At the DFT-LDA level, TiCuB (No. 63) shows a calculated band gap of 0.00 eV.

According to r2SCAN meta-GGA, Lu₃In₃Te₅Se (No. 8) has a calculated band gap of 0.49 eV.

At the HISS level, the (010) surface of Sr2IrGa2 (C2/m) (6.5 Å film) shows a calculated band gap of 0.00 eV.

According to r2SCAN meta-GGA, a (110) slab of CaMgGa₂ (No. 225) (7.3 Å thick) has a calculated band gap of 0.00 eV.

At the DFT (PBEsol) level, CoCu₆ (No. 148) shows a calculated band gap of 0.00 eV.

According to HISS, the (100) surface of Fr4OCl2 (I4/mmm) (14.5 Å film) has a calculated band gap of 1.78 eV.

At the HSE06 hybrid DFT level, a (010) slab of TaNi₄Ga (No. 12) (3.9 Å thick) shows a calculated band gap of 0.00 eV.

At the TM level, ordered Li₂BeSn₀.₇₅Ge₀.₂₅ (No. 215) (remark: doubtful: the cell isn't fully relaxed) shows a calculated band gap of 0.00 eV.

At the HSE06 hybrid DFT level, a (112̄0) slab of Mg₂LaZn₂Sn₂ (No. 166) (11.7 Å thick) shows a calculated band gap of 0.00 eV.

At the HSE06 hybrid DFT level, a (111)-oriented film of IrRh₃ (thickness ≈ 11 Å) shows a calculated band gap of 0.00 eV.

At the HSE06 hybrid DFT level, the (010) surface of CuPdBiSe3 (P212121) (11.9 Å film) shows a calculated band gap of 0.99 eV.

According to HSE06 hybrid DFT, Ba2PtPdGa6 (R-3m) has a calculated band gap of 0.00 eV.